r2SCAN+U predicts that La2Ni2O5 (C2/c) has an elastic stiffness constant C11 of 274 GPa, an elastic stiffness constant C12 of 102 GPa, an elastic stiffness constant C13 of 90.3 GPa, an elastic stiffness constant C22 of 193 GPa, an elastic stiffness constant C23 of 75.2 GPa and an elastic stiffness constant C33 of 249 GPa. r2SCAN+rVV10 predicts that CuNiMnTe3 (P21/m) has a magnitude of CQ(Ni) of 4.67 MHz, a Ni NQR frequency ν_NQR (highest line) of 2.50 MHz, a principal component of the electric field gradient at the manganese site of -0.50 ×10²¹ V/m², an asymmetry parameter η of the Mn EFG tensor of 0.38, a magnitude of CQ(Mn) of 3.97 MHz and a Mn NQR frequency ν_NQR (highest line) of 1.16 MHz. r2SCAN gives BaF8Hg2Tc (P-1, No. 2) a magnetic moment of 0.0 Bohr magnetons per atom. r2SCAN shifted to the HSE06 gap predicts that titanite-type CaO5Si2 has a refractive index in the long-wavelength limit of 1.72, a high-frequency dielectric constant of 2.96, an index of refraction n for 589 nm light of 1.73, a long-wavelength birefringence of 0.037, a Δn(589 nm) of 0.038 and a V-number of 81.